{"formula": "ScInGa2N4", "sg": "Cm", "xc": "HSE12s", "computed energy band gap [eV]": 2.83}